Computed values

HgAgCuSiSeTe3 (No. 1), keeping the NaAgHgSiSeTe3 lattice | PBEsol | computed Eg^dir 0.363 eV